{"compound": "monoclinic RbK2Cu2Cl6", "space_group": "#12", "method": "r²SCAN+U+rVV10", "shortest Cu–Cl bond length [Å]": 2.22, "shortest K–Cl bond length [Å]": 3.12, "shortest Rb–Cl bond length [Å]": 3.31}
{"compound": "tetragonal Tb2InGe2", "space_group": "#127", "method": "r2SCAN", "nearest-neighbour Ge–Ge distance [Å]": 2.51, "shortest In–Ge bond length [Å]": 2.93, "shortest Tb–Ge bond length [Å]": 2.96}
{"compound": "orthorhombic Cu3SbTe4", "space_group": "#31", "method": "r²SCAN+rVV10", "shortest Cu–Te bond length [Å]": 2.53, "shortest Sb–Te bond length [Å]": 2.82}
{"compound": "La3Mg2SbO9", "space_group": "P21/c", "method": "r2SCAN", "shortest Sb–O bond length [Å]": 1.98, "shortest Mg–O bond length [Å]": 2.01, "shortest La–O bond length [Å]": 2.31}
{"compound": "monoclinic C2H12CuN8O8", "space_group": "#15", "method": "r²SCAN+rVV10", "shortest N–H bond length [Å]": 1.02, "shortest O–N bond length [Å]": 1.24, "shortest C–N bond length [Å]": 1.38, "shortest Cu–N bond length [Å]": 2.00}
{"compound": "MnAsTe", "space_group": "P21/c", "method": "r2SCAN", "shortest Mn–As bond length [Å]": 2.59, "shortest As–Te bond length [Å]": 2.61}
{"compound": "orthorhombic YAuZn3", "space_group": "#63", "method": "r2SCAN", "nearest-neighbour Zn–Zn distance [Å]": 2.52, "shortest Au–Zn bond length [Å]": 2.53, "shortest Y–Au bond length [Å]": 3.07}
{"compound": "monoclinic Na2TeO3", "space_group": "#14", "method": "r2SCAN", "shortest Te–O bond length [Å]": 1.88, "shortest Na–O bond length [Å]": 2.36}
{"compound": "orthorhombic MgZnMnSiO6", "space_group": "#64", "method": "r²SCAN+U", "shortest Si–O bond length [Å]": 1.63, "shortest Mn–O bond length [Å]": 1.74, "shortest Zn–O bond length [Å]": 1.92, "shortest Mg–O bond length [Å]": 2.01}
{"compound": "orthorhombic Zr3CoGe2", "space_group": "#62", "method": "r2SCAN", "shortest Co–Ge bond length [Å]": 2.38, "shortest Zr–Co bond length [Å]": 2.59, "shortest Zr–Ge bond length [Å]": 2.77}
{"compound": "MgTaPt6", "space_group": "P4/mmm", "method": "r2SCAN", "nearest-neighbour Pt–Pt distance [Å]": 2.76, "shortest Ta–Pt bond length [Å]": 2.76, "shortest Mg–Pt bond length [Å]": 2.80}
{"compound": "tetragonal Li2MgTiO4", "space_group": "#119", "method": "r2SCAN", "shortest Ti–O bond length [Å]": 1.91, "shortest Li–O bond length [Å]": 2.02, "shortest Mg–O bond length [Å]": 2.03}